Calculated properties

When a (001)-oriented CoFe4 surface (I4/mmm, No. 139) (21.4 Å thin film) is calculated with GGA-PBE, the specific surface energy is 2.62 J/m^2.